{"compound": "Cd₃P₈Zn", "space_group": "C222", "method": "HSE03", "remark": "doubtful: it includes the strain energy of another functional's geometry", "energy of mixing from CdP2 and ZnP2 in the I4122 structure [meV/atom]": 3.220}